Calculated properties

When a complex of a substitutional nitrogen impurity at the phosphorus site and hydrogen at an interstitial site in zinc-blende InP (charge +1, C3v symmetry, local vibrational mode: the highest of 4, mainly a stretch of N-H) is calculated with DFT-r2SCAN, the v = 0 → 1 transition wavenumber in this mode's one-dimensional anharmonic potential is 3171 1/cm, the anharmonic first-overtone frequency is 6178 1/cm, the anharmonic fundamental ν01 after H → D isotopic substitution is 2347 1/cm, the anharmonic H/D frequency ratio is 1.351 and the anharmonic frequency shift relative to the harmonic value is -4.8 %.
When a complex of a missing gallium atom and hydrogen at an interstitial site in zinc-blende GaSb (F-43m) (charge -2, C3v symmetry, local vibrational mode: the highest of 2, mainly a stretch of Sb-H) is calculated with DFT-r2SCAN, the v = 0 → 1 transition wavenumber in this mode's one-dimensional anharmonic potential is 1817 1/cm, the anharmonic first-overtone frequency is 3531 1/cm, the anharmonic fundamental ν01 after H → D isotopic substitution is 1310 1/cm, the anharmonic H/D frequency ratio is 1.386 and the anharmonic frequency shift relative to the harmonic value is -5.1 %.
When a vacancy of Zn next to interstitial H in zinc-blende ZnS (F-43m) (charge -1, C3v symmetry, local vibrational mode: the highest of 3, mainly a stretch of S-H) is calculated with DFT-r2SCAN, the v = 0 → 1 transition wavenumber in this mode's one-dimensional anharmonic potential is 2359 1/cm, the anharmonic first-overtone frequency is 4571 1/cm, the anharmonic fundamental ν01 after H → D isotopic substitution is 1724 1/cm, the anharmonic H/D frequency ratio is 1.369 and the anharmonic frequency shift relative to the harmonic value is -5.6 %.
We ran DFT-r2SCAN on a complex of a substitutional lanthanum impurity at the hafnium site and hydrogen at an interstitial site in o-HfO2 (Pca21) (charge 0, C1 symmetry, local vibrational mode: the highest of 2, mainly a stretch of O-H) (remark: the neighbours' giving way would lower it by roughly 1%) and found that its v = 0 → 1 transition wavenumber in this mode's one-dimensional anharmonic potential is 3395 1/cm, its anharmonic first-overtone frequency is 6595 1/cm, its anharmonic fundamental ν01 after H → D isotopic substitution is 2506 1/cm, its anharmonic H/D frequency ratio is 1.355 and its anharmonic frequency shift relative to the harmonic value is -5.2 %.